Calculated properties

Task: estimate the r2SCAN meta-GGA result for K2Cd2SnSb (P-6m2).
Answer: density ρ 4.28 g cm⁻³, cohesive energy of the solid 1.94 eV per atom and density of states at the Fermi level 0.239 per eV per atom

Task: estimate the r²SCAN+U result for MnLi$_2$Br$_6$ (P$\bar{3}$1m).
Answer: density ρ 4.13 g cm⁻³, formation energy ΔE$_{cp}$ relative to the most competing phases 175 meV/atom and density of states at the Fermi level 0.74 per eV per atom

Task: estimate the r²SCAN+rVV10 result for AlCsSi (P6$_3$/mmc).
Answer: density ρ 3.23 g cm⁻³, formation energy ΔE$_{cp}$ relative to the most competing phases 62 meV/atom and cohesive energy of the solid 3.20 eV per atom

Q: What does r2SCAN meta-GGA give for Sc5Tl3 (P63/mcm)?
A: The density ρ is 7.27 g cm⁻³, the cohesive energy of the solid is 3.67 eV per atom and the density of states at the Fermi level is 1.10 per eV per atom.